| Formula | Space group | System | Functional | Remark | Result |
|---|---|---|---|---|---|
| tetragonal Ba₃SiO₅ | I4/mcm, tetragonal | vacancy on the silicon sublattice (V_Si) | r2SCAN with HSE06 band edges | further charges may be stable | ε(4-/3-) − Ev 1.96 eV; Ec − ε(4-/3-) 3.05 eV |
| trigonal InGeS₃ | P3̄1m, trigonal | arsenic atom occupying a sulfur lattice site (As_S) | r2SCAN+rVV10 with HSE06 band edges | - | no. of unpaired e⁻ (charge +3) 0.00; no. of unpaired e⁻ (charge +2) 1; no. of unpaired e⁻ (charge +1) 0.00; no. of unpaired e⁻ (charge 0) 1; no. of unpaired e⁻ (charge -1) 0.00 |
| monoclinic Ca₃Ag₂In₄ (010) surface | C2/m, monoclinic | outermost layer Ca₃Ag₂In₄, subsurface Ca₃Ag₂In₄ | DFT-r2SCAN | - | work function Φ 3.82 eV |
| orthorhombic MgSn₂O₃ | Pnma, orthorhombic | magnesium interstitial (Mgᵢ), under the most favorable growth conditions for the defect | r2SCAN with HSE06 band edges | further charges may be stable | formation energy with the Fermi level at midgap 3.87 eV |
| PtS2 | R-3m | N on S's site, in the growth that favours it most | r2SCAN+rVV10 with HSE06 band edges | - | ΔEf(q = +1) with the Fermi energy at the VBM 3.70 eV; ΔEf(q = 0) with the Fermi energy at the VBM 3.80 eV; ΔEf(q = -1) with the Fermi energy at the VBM 5.36 eV |
| antifluorite Na₂S | Fm3̄m, cubic | cerium atom occupying a sodium lattice site (Ce_Na) | r2SCAN with HSE06 band edges | further charges may be stable | no. of unpaired e⁻ (charge +2) 1; no. of unpaired e⁻ (charge +1) 2 |
| tetragonal Li₂GeF₆ | P4₂/mnm, tetragonal | arsenic atom occupying a germanium lattice site (As_Ge), under the most favorable growth conditions for the defect | r2SCAN with HSE06 band edges | further charges may be stable | formation energy with the Fermi level at midgap 0.34 eV |
| orthorhombic BiCu₃S₃ | P2₁2₁2₁, orthorhombic | tin atom occupying a bismuth lattice site (Sn_Bi), under the most favorable growth conditions for the defect | r2SCAN with HSE06 band edges | - | ΔEf(q = 0) with the Fermi energy at the VBM 1.42 eV; ΔEf(q = -1) with the Fermi energy at the VBM 1.49 eV |